Mg<sub>2</sub>Al<sub>3</sub>CrS<sub>8</sub> (R-3m) was studied in r2SCAN, where its quadrupole coupling size (Al) equals 1.11 MHz, its highest NQR line (Al) equals 0.332 MHz, its field gradient Vzz (Cr) equals -0.61 ×10²¹ V/m², its field gradient's asymmetry (Cr) equals 0.00, its quadrupole coupling size (Cr) equals 2.22 MHz and its highest NQR line (Cr) equals 1.11 MHz. Within r2SCAN+rVV10, SbClF<sub>10</sub> (Pbcm) is found to have a quadrupole coupling size (Cl) of 40.1 MHz and a highest NQR line (Cl) of 20.6 MHz. La<sub>5</sub>PdIn<sub>2</sub> (Pbam) was studied in r2SCAN, where its quadrupole coupling size (In) equals 130 MHz and its highest NQR line (In) equals 21.5 MHz. Ba2MgIn2Bi4 (C2/m) was studied in r2SCAN+rVV10, where its quadrupole coupling size (Mg) equals 2.47 MHz, its highest NQR line (Mg) equals 0.700 MHz, its field gradient Vzz (In) equals 8.89 ×10²¹ V/m², its field gradient's asymmetry (In) equals 0.78, its quadrupole coupling size (In) equals 166 MHz and its highest NQR line (In) equals 26.2 MHz. GaGe<sub>2</sub>Bi (I-42d) was studied in r2SCAN+rVV10, where its quadrupole coupling size (Ge) equals 71.5 MHz, its highest NQR line (Ge) equals 11.6 MHz, its field gradient Vzz (Bi) equals -0.08 ×10²¹ V/m², its field gradient's asymmetry (Bi) equals 0.00, its quadrupole coupling size (Bi) equals 0.832 MHz and its highest NQR line (Bi) equals 0.139 MHz. CaS8SrY4 (No. 160) was studied in r2SCAN+rVV10, where its quadrupole coupling size (Ca) equals 0.339 MHz and its highest NQR line (Ca) equals 0.073 MHz. Within r2SCAN+rVV10, Ba<sub>5</sub>GeSb<sub>2</sub> (Pnma) is found to have a quadrupole coupling size (Sb) of 57.9 MHz and a highest NQR line (Sb) of 15.7 MHz. Cs<sub>2</sub>KGdF<sub>6</sub> (I4/m) was studied in r2SCAN, where its quadrupole coupling size (K) equals 0.212 MHz, its highest NQR line (K) equals 0.106 MHz, its field gradient Vzz (Gd) equals 0.61 ×10²¹ V/m², its field gradient's asymmetry (Gd) equals 0.00, its quadrupole coupling size (Gd) equals 18.6 MHz and its highest NQR line (Gd) equals 9.31 MHz. C<sub>13</sub>H<sub>9</sub>AlBCl<sub>6</sub>N (P-1) was studied in r2SCAN+rVV10, where its quadrupole coupling size (Al) equals 1.61 MHz, its highest NQR line (Al) equals 0.440 MHz, its field gradient Vzz (B) equals 2.97 ×10²¹ V/m², its field gradient's asymmetry (B) equals 0.15, its quadrupole coupling size (B) equals 2.91 MHz and its highest NQR line (B) equals 1.46 MHz. La<sub>8</sub>As<sub>3</sub>NSe<sub>4</sub> (R-3m) was studied in r2SCAN+rVV10, where its quadrupole coupling size (N) equals 0.126 MHz and its highest NQR line (N) equals 0.095 MHz. BaMnIrO<sub>6</sub> (P312) was studied in r2SCAN+U, where its quadrupole coupling size (Mn) equals 10.7 MHz, its highest NQR line (Mn) equals 3.22 MHz, its field gradient Vzz (O) equals 5.61 ×10²¹ V/m², its field gradient's asymmetry (O) equals 0.89, its quadrupole coupling size (O) equals 3.47 MHz and its highest NQR line (O) equals 0.935 MHz. BaNi<sub>2</sub>Rh (R-3m) was studied in r2SCAN, where its quadrupole coupling size (Ni) equals 3.58 MHz, its highest NQR line (Ni) equals 1.79 MHz, its field gradient Vzz (Rh) equals -2.23 ×10²¹ V/m² and its field gradient's asymmetry (Rh) equals 0.00. MgHfCo<sub>2</sub> (P4/mmm) was studied in r2SCAN, where its quadrupole coupling size (Hf) equals 1077 MHz, its highest NQR line (Hf) equals 231 MHz, its field gradient Vzz (Co) equals -1.02 ×10²¹ V/m², its field gradient's asymmetry (Co) equals 0.00, its quadrupole coupling size (Co) equals 10.4 MHz and its highest NQR line (Co) equals 2.22 MHz. Ca<sub>2</sub>MgMoO<sub>6</sub> (C2/m) was studied in r2SCAN, where its quadrupole coupling size (Mg) equals 2.09 MHz, its highest NQR line (Mg) equals 0.561 MHz, its field gradient Vzz (Mo) equals 1.86 ×10²¹ V/m², its field gradient's asymmetry (Mo) equals 0.90, its quadrupole coupling size (Mo) equals 0.990 MHz and its highest NQR line (Mo) equals 0.266 MHz. Within r2SCAN, Tl2AgBiF6 (C2/m) is found to have a quadrupole coupling size (Bi) of 63.5 MHz and a highest NQR line (Bi) of 10.5 MHz. Ru2ErGe2 (I4/mmm, no. 139) was studied in r2SCAN, where its quadrupole coupling size (Ge) equals 30.0 MHz and its highest NQR line (Ge) equals 5.01 MHz.